formula	system	functional	Hf-Cl bond length (bond that breaks during the reaction) [Å]	MBO(Hf–Cl) for the bond broken during the reaction	Si–Cl separation for the bond created by the reaction [Å]	Mayer bond order of the Si–Cl bond formed in the reaction
the product complex of the gas-phase reaction HfCp2Cl2 + Si(OSiH3)3 → HfCp2Cl + SiCl(OSiH3)3	doublet; second reactant: a molecular model of an E′ centre, which is a threefold Si with an unpaired electron; surface modeled: silica	ωB97X-D3(BJ)	2.72	0.31	2.10	0.97